First-principles data

TiV14Mo (space group Cmmm) / r2SCAN / magnetic moment: 0.0 μB per atom
Ta2Co3Zn2 (space group R-3m) / r2SCAN / magnetic moment: 0.0 μB per atom